DFT results

At the r²SCAN-D4//ωB97X-D3(BJ) level, the gas-phase electron-impact dissociative ionization e + MoHF$_{4}$ → MoHF$_{3}$⁺ + F + 2e (remark: not checked against measurements) shows a thermochemical reaction threshold ΔE(0 K) of 13.44 eV.